Simulation summary

DFT-LDA gives monoclinic (P21/c) HfO2 with Sc on 6.25% of the cation sites and compensating vacancies on 1.56% of the O sites (clamped to the polar phase's (111) plane at +2% biaxial strain, in its own lowest orientation, one quasi-random Hf30Sc2O63 cell) (remark: not checked against measurements) a shortest pseudocubic lattice parameter of 4.889 Å, a length of the middle pseudocubic axis of 5.047 Å and a longest edge of the pseudocubic cell of 5.254 Å. DFT-LDA gives tetragonal P42/nmc Hf$_{0.5}$Zr$_{0.5}$O$_{2}$ (clamped to the polar phase's (101) plane at -2% biaxial strain, in its own lowest orientation, one quasi-random Hf16Zr16O64 cell) (remark: not checked against measurements) a shortest pseudocubic lattice parameter of 4.897 Å, a length of the middle pseudocubic axis of 5.040 Å and a longest edge of the pseudocubic cell of 5.120 Å.